First-principles data

| crystal | space group | method | remark | E − E(I222 ordering) [meV/atom] |
|---|---|---|---|---|
| BaAlInPo4 | P422, no. 89 | DFT-LDA | doubtful: it includes the strain energy of another functional's geometry | 2.642 |